## a-HfO2 slab with 6.7 surface OH per nm², reaction SiH3Cl → SiH3* + Cl*, 1.19 nm² supercell
rev-vdW-DF2//r2SCAN+rVV10 results
remark: r2SCAN+rVV10 missed its lab check on barriers; a lower path may exist; an adduct forms first, over the path's highest saddle; one patch of a glass that a learned potential made
surface reaction barrier starting from the adsorbed state: 0.04 eV
transition-state energy (relative to the separated reactants, after an earlier step): -0.47 eV
transition-state energy of an earlier step on adsorption (relative to the separated reactants): -0.26 eV

## bare W(110), reaction C5H15N2Si* → CH3* + C4H12N2Si* at a full inhibitor layer of tris(dimethylamino)(methyl)silane (bound by SiMe(NMe2)3 → SiC5H15N2* + C2H6N*; 1.3 per nm²), 1.48 nm² cell
RPBE//r2SCAN+rVV10 results
remark: r2SCAN+rVV10 missed its lab check on layers' densities and losses; a higher saddle may lie on the way
reaction barrier: 0.86 eV

## a-SiO2 slab with 4.1 surface OH per nm², reaction Ru(tmm)(CO)3 → Ru(tmm)(CO)2* + CO (Ru(tmm)(CO)3 = tricarbonyl(trimethylenemethane)ruthenium) at a full inhibitor layer of 1,3-diisopropylimidazol-2-ylidene (bound by IiPr + H* → C9H17N2*; 0.7 per nm²), supercell area 1.45 nm², p_gas = 10 Pa
transition-state theory on HSE06-D3(BJ)//r2SCAN+rVV10 results
remark: not checked against measurements; an unconfirmed saddle; one patch of a glass that a learned potential made; the slab has a lower form; with estimated vibrations
log k (base 10, k in s⁻¹) for the surface reaction from the adsorbed state at 250 °C: -5.1

## pristine (100) surface of TiN, reaction 4 PC8H18O3* → P2C16H34O5* + PC8H19O3* + PC8H17O3* + H2O* at a full inhibitor layer of octylphosphonic acid (bound by OctPO3H2 → PC8H18O3* + ½ H2; 5.0 per nm²), 1.78 nm² supercell
transition-state theory on rev-vdW-DF2//r2SCAN+rVV10 results
remark: r2SCAN+rVV10 missed its lab check on layers' densities and losses; a higher saddle may lie on the way; faster ways of decomposing weren't searched; other bonds change too; the product can fall back, so it assumes a further step that takes 1 s; the products may lie far above their lowest places; the saddle may be that of another motion; with estimated vibrations
log10 of net reaction events per site per second at 150 °C, disregarding competing reactions: -13.9
log10 of net reaction events per site per second at 250 °C, disregarding competing reactions: -11.2
log10 of net reaction events per site per second at 350 °C, disregarding competing reactions: -9.4
log10 of net reaction events per site per second at 450 °C, disregarding competing reactions: -8.2

## bare Cu(111), inhibitor layer of diethyl disulfide (bound by Et2S2 → 2 C2H5S*), 1.48 nm² cell
RPBE//r2SCAN+rVV10 results
remark: r2SCAN+rVV10 missed its lab check on layers' densities and losses
ΔE per molecule added, θ = 0 → 0.7 nm⁻²: -0.79 eV

## bare Ru(0001), tricarbonyl(trimethylenemethane)ruthenium adsorbed on a full inhibitor layer of (tert-butyl)(dimethylamino)dimethylsilane (bound by SiMe2(tBu)(NMe2) → SiC8H20N* + ½ H2; 1.9 per nm²), 1.57 nm² cell, gas at 10 Pa
transition-state theory on r2SCAN+rVV10 results
remark: not checked against measurements; it binds more strongly between the inhibitors; with estimated vibrations
lg θ_eq for molecular adsorption at 250 °C, with no reactions considered: -8.4